DFT results

* In4YGaAl6N12 [P1], neutral N vacancy (site 8 of 12), 24-atom cell: PBEsol calculated max. energy gap near EF 1.568 eV, calculated gap between the highest occupied and lowest unoccupied levels 0.000 eV
* Ge2Si3 [C2/m], P substituting for Ge (next to 4 Ge), 1 in 12: PBE+rVV10L calculated max. energy gap near EF 0.423 eV, calculated gap between the highest occupied and lowest unoccupied levels 0.000 eV
* CaAgPO4 [Cmcm], Hg substituting for Ag, 1 in 4: PBE0 calculated max. energy gap near EF 1.907 eV, calculated gap between the highest occupied and lowest unoccupied levels 0.000 eV
* Ge3N4 [P31c], neutral N vacancy (site 2 of 4), 28-atom cell: PBEsol (remark: doubtful: the moment doesn't fit the electron count, so bands are partly filled on this k-mesh) calculated max. energy gap near EF 1.381 eV, calculated gap between the highest occupied and lowest unoccupied levels 0.000 eV
* AlGaN2 [Cm], neutral H interstitial, under -1% of biaxial strain in the (11-20) plane, 32-atom cell: r2SCAN+D4 calculated max. energy gap near EF 2.416 eV, calculated gap between the highest occupied and lowest unoccupied levels 0.100 eV
* AlGa₂Sc₃N₆ [Cm, no. 8], carbon-for-nitrogen substitution (site 4 of 6), site fraction 1/18: HSEsol calculated max. energy gap near EF 1.728 eV, calculated gap between the highest occupied and lowest unoccupied levels 1.156 eV, net spin magnetization integrated over the cell 1 μ_B, highest spin moment of any atom 0.393 μ_B
* Al₄P₃As [Pm, no. 6]: SCAN calculated max. energy gap near EF 2.075 eV, calculated gap between the highest occupied and lowest unoccupied levels 2.075 eV
* Zn₃SSe₂ [P3m1, no. 156], neutral sulfur antisite on the selenium site (site 1 of 2), 24-atom simulation cell: HSE06@PBE calculated max. energy gap near EF 2.542 eV, calculated gap between the highest occupied and lowest unoccupied levels 2.542 eV